DFT results

When the (C_N + Al_Si) complex in β-silicon nitride (space group P6_3/m, #176) (charge +1, spin 1/2, on the N site with 3 Si at a mean 1.73 Å, about C1 symmetry, nucleus: Si with 3 N at 1.71 to 1.73 Å and 1 C at 1.93 Å, 1.93 Å from the atom with the most spin, the higher in isotropic coupling's size of 2 such) is calculated with r²SCAN on HSE06 geometries, the net spin on the atom (in its Voronoi cell) is -0.001 electrons.
When the reaction O-H* + HfCp2Cl2 → O-Hf(C5H5)2Cl* + HCl (HfCp2Cl2 = dichlorobis(cyclopentadienyl)hafnium) on amorphous MoO3 with 4.1 OH per nm² (a model of molybdenum's native oxide) (1.46 nm² cell, gas at 10 Pa) is calculated with transition-state theory on HSE06-D3(BJ)//r²SCAN+rVV10 (remark: r2SCAN+rVV10 missed its lab check on sticking probabilities; from a constrained structure, not a true saddle; one patch of a glass that a learned potential made; with estimated vibrations), the log10 of the reaction probability per collision (250 °C) is -0.1.
When the gas-phase reaction CH3CH2CH2N(CH3)CH3 → CH3N(CH2)CH3 + C2H5 is calculated with ωB97M(2)//PBE0-D3(BJ) (remark: not checked against measurements), the reaction enthalpy at 298 K is 338.6 kJ/mol.
We ran PBEsol on rescaled r²SCAN geometries on a free-standing 1.17 nm diameter [100] nanowire of RuAl (ruthenium aluminide) (space group Pm-3m, #221) (24 atoms per repeat, as Al12Ru12) (remark: this method missed its lab check on elements' work functions) and found that its work function is 4.51 eV.
We ran r²SCAN on an extra Rh atom in amorphous Al2O3 (charge -1, mean over cells' lowest sites) (remark: a learned potential made the glass) and found that its Bader charge of Rh is -0.84 e and its net spin moment is 0 μB.
We ran r²SCAN on W on In's site with added H near the interface of amorphous HfO2 on amorphous In3GaZn2O8 (1.3 Å into the amorphous In3GaZn2O8 from interface 1) (remark: one site in one model; includes a wider rearrangement of the stack; its depth differs with its charge; not checked against measurements) and found that its passivation reaction energy (negative if exothermic) exchanging atoms with H2 molecules (Fermi level at mid-gap of amorphous In3GaZn2O8) is -1.25 eV.
We ran r²SCAN+rVV10 on a full inhibitor layer of phenylphosphonic acid (bound by PhPO3H2 + OH* → PC6H5O3* + H* + H2O) on non-crystalline HfO2 with 6.7 surface OH groups per square nanometer (1.19 nm² cell, 3.3 molecules per nm²) (remark: one patch of a glass that a learned potential made; the first product reacted further) and found that its highest occupied level of the slab (relative to vacuum) is -5.53 eV and its lowest unoccupied level of the slab (relative to vacuum) is -1.44 eV.
When a Ga atom (bonded to 4 O; 3.06 Å from the defect) at interstitial H (charge -1; as a hydroxyl; nearest metals Zn at 2.5 Å, Ga at 2.7 Å, Ga at 2.8 Å, Zn at 2.8 Å and In at 2.9 Å) in amorphous InGaZnO4 cooled from the melt at 3 K/ps is calculated with LAK on r²SCAN geometries (remark: such values missed their lab check; a learned potential made the glass; metals trap two of the electrons, and in HSE06 such forms are almost never as stable as charge +1; the sign means little, as η is near 1), the quadrupole coupling C_Q of ⁷¹Ga is -15.1 MHz.
We ran optB88-vdW//rev-vdW-DF2 on the dissociation of adsorbed HCO into adsorbed CH and O on Ni(111) (remark: not checked against measurements) and found that its reaction energy (each species adsorbed separately) is -0.49 eV.
When the reaction TiCpCl* → TiCl* + (Cp)* on Si-terminated C54-TiSi2(111) is calculated with RPBE//rev-vdW-DF2 (remark: this method puts whole depositions too far uphill; the surface itself rearranges), the reaction energy (each species adsorbed separately) is 0.44 eV.
We ran ωB97M-V/C-PCM//B3LYP-D4 on the aqueous cleavage of the Ge-Sn bond of GeF3-SnH3 (a cluster model of GeSn) by water (3 further explicit waters, in pure water, associative path) (remark: this method missed its lab check) and found that its Gibbs energy barrier at 25 °C (largest rise from the reactants or any minimum reached first) is 175.6 kJ/mol and its log10 of the Eyring rate per bond in s⁻¹ (25 °C, in pure water) is -18.0.
When the saddle-point configuration for an inward F hop at the Cu(111) surface (2.0 F atoms/nm², between its most stable site on the surface and that up to 2.15 Å deep) is calculated with rev-vdW-DF2, the vibrational frequency of F in the fixed host (lower of two modes across the path) is 228 cm⁻¹ and the vibrational frequency of F in the fixed host (higher of two modes across the path) is 288 cm⁻¹.
We ran RPBE//PBE0-D3(BJ) on the gas-phase reaction Rh(cod)Cp → Rh(cyclo[CH2CH2CHCHCH2CHCHCH])Cp + H (cod: 1,5-cyclooctadiene) (remark: not checked against measurements) and found that its reaction enthalpy at 298 K is 336.7 kJ/mol.
We ran binary-encounter-Bethe (BEB) theory on Hartree-Fock orbitals with an ωB97M-V threshold on gaseous Ta(OEt)2 (name: diethoxotantalum) (remark: not checked against measurements; Hartree-Fock's electronic state may differ from DFT's; a ground state's spin is unsure) and found that its total electron-impact ionization cross section at 8 eV is 0.365 Å², its total electron-impact ionization cross section at 10 eV is 1.24 Å², its total electron-impact ionization cross section at 12 eV is 2.06 Å², its total electron-impact ionization cross section at 15 eV is 3.82 Å², its total electron-impact ionization cross section at 20 eV is 7.57 Å² and its total electron-impact ionization cross section at 30 eV is 13.1 Å².
When gaseous SiH2(CO) (name: carbonyldihydridosilicon) is calculated with binary-encounter-Bethe (BEB) theory on Hartree-Fock orbitals with an ωB97M-V threshold (remark: not checked against measurements), the peak total electron-impact ionization cross section is 6.87 Å² and the electron energy at the peak of the ionization cross section is 67 eV.
When aqueous-phase scission of the gallium–nitrogen bond in GaCl2(H2O)-NH2 (a molecular model for GaN) by HF (3 further explicit waters, etchant at 1 mol/L, a path on which the metal first binds the new group) is calculated with LC-ωPBE-D3(BJ)/SMD//B3LYP-D4 (remark: this method missed its lab check; the change with temperature is unreliable; the metal has fewer neighbors than in many solids, so may react far more easily than its film; the metal may hold too few waters; ωB97M-V's barriers on metals are below measured ones), the log10 of the Eyring rate per bond in s⁻¹ (80 °C, 1 mol/L of etchant) is 3.3.